Calculated properties

Calculations on MgGa3GeP5 in I-42d with r2SCAN yield a formation energy per atom of -0.46 eV per atom.
With r2SCAN, we obtain for AuMo26 in Im-3m a G of 113 GPa and a Young modulus of 298 GPa.